According to HSE06+D3(BJ), HfSnS₂Te₂ in P3m1 has a near-Fermi-level density of states (DOS, window half-width ≈ 0.2 eV) of 0.147 states/eV per atom.
At the PET-OMat-S (machine-learned potential) level, Ca₃NbVO₈ in Cm (remark: doubtful: the cell and its end members may not have kept one structure) shows a mixing energy relative to Ca₃V₂O₈ and Ca₃Nb₂O₈ in the C2/m structure of 9.518 meV/atom.
At the r²SCAN level, Al₂Cu in C2/c shows a bulk resistivity at room temperature of 5.5 μΩ·cm. In experiments on Al2Cu (I4/mcm), the resistivity is 6 μΩ cm.
At the r2SCAN+D3(BJ) level, AsPS₃ in Pc shows a volume of 23.1 Å3/atom.
According to rVV10, YSbOS2 in P4/nmm has a ΔH_f of -1.87 eV atom⁻¹.
According to PET-OMat-S (machine-learned potential), Mg3Cd2ZnS6 in P-4m2 has a Hill shear modulus of 20.28 GPa, an E_VRH of 54.29 GPa, a stiffness matrix element C11 of 89.39 GPa, a stiffness matrix element C12 of 30.79 GPa, a stiffness matrix element C13 of 48.04 GPa and a stiffness matrix element C33 of 71.93 GPa.
According to DFT-LDA, TiRuAuSn in I-4m2 has a ΔH_f of -0.30 eV atom⁻¹.
According to HISS+SOC, SrPd₄In in F4̄3m has a theoretical band-gap energy of 0.00 eV.